## ordered Hf0.5Ti0.5S0.5Se1.5, Ga_Ti center in a sheet, 1 in every 6 substituted
HSE results
theoretical largest spacing between adjacent energy levels near the Fermi level: 0.893 eV
theoretical energy separation between the highest filled and lowest empty states: 0.000 eV

## SrSnS2 (Pmc2_1, no. 26), Br_S center (next to 4 Sn and 2 Sr), 1 in every 16 substituted
HSE results
theoretical largest spacing between adjacent energy levels near the Fermi level: 0.339 eV
theoretical energy separation between the highest filled and lowest empty states: 0.000 eV